DFT results

Compound, Space group, Case, Theory, Remark, Result, measured
monoclinic HfY2CaO6, Cm, -, DFT-HSE06, -, volume 13.7 Å³ per atom, -
hexagonal Ga2Ni3Sc3Si, P-62m, -, DFT-r2SCAN, -, net spin moment 0.00 μB per atom, -
trigonal CuBS2, P3m1, -, r2SCAN+rVV10, -, mass density 4.02 g/cm³; energy relative to the most stable decomposition products 241 meV per atom; atomization energy per atom 4.35 eV atom⁻¹, -
tetragonal Zr4GdC5, P4/nmm, -, DFT-r2SCAN, the magnetic order is undecided, net spin moment 0.71 μB per atom, -
RbSrBr3, R3c, -, DFT-r2SCAN, -, volume 40.4 Å³ per atom, -
monoclinic Pt2PbI6, C2/m, -, DD-r2SCANH with spin-orbit coupling, -, theoretical band gap E_g 1.99 eV, -
antifluorite rubidium(I) oxide, Fm-3m, -, DFT-r2SCAN, -, mass density 4.04 g/cm³; energy relative to the most stable decomposition products -129 meV per atom; atomization energy per atom 2.50 eV atom⁻¹, "density 4 g/cm³, cohesive energy 2.56 eV per atom (atomization enthalpy at 298 K, from measured heats, thermochemical cycle)"
monoclinic Mn2CoLi3O6, C2, -, r2SCAN+U, -, highest magnetic moment on any atom 3.34 μB; magnetisation μ_0M 0.00 T; energy of the lowest non-ferromagnetic order relative to the ferromagnetic state -8 meV per magnetic atom, -
AlZr3C2 MAX phase, -, -, DFT-r2SCAN, -, mass density 5.61 g/cm³; energy relative to the most stable decomposition products 18 meV per atom; atomization energy per atom 6.84 eV atom⁻¹; density of states at the Fermi energy 0.26 per eV per atom, density 5.77 g/cm³ (theoretical density from lattice parameters)
monoclinic trisodium antimonate, P2/c, -, DFT-r2SCAN, -, net spin moment 0.00 μB per atom, -
Cu2BeZn, P4/mmm, -, DFT-r2SCAN, -, mass density 7.61 g/cm³; energy relative to the most stable decomposition products 8 meV per atom; atomization energy per atom 3.37 eV atom⁻¹; density of states at the Fermi energy 0.23 per eV per atom, -
Rb2CaH4, I4/mmm, -, DFT-HSE06, -, theoretical band gap E_g 4.42 eV, -
Rb2PtSe2, Cmc21, -, r2SCAN+rVV10, -, bulk modulus K 33 GPa, -
Cd2FeO4, P21/c, -, r2SCAN+U, -, highest magnetic moment on any atom 3.36 μB; magnetisation μ_0M 0.00 T; energy of the lowest non-ferromagnetic order relative to the ferromagnetic state -35 meV per magnetic atom, -
cubic ThPrSbTe, F-43m, spin-paired calculation, r2SCAN+rVV10, -, bulk modulus K 78 GPa, -
V4Cr3Sn, Im-3m, -, DFT-PBE, -, heat of formation 0.09 eV atom⁻¹, -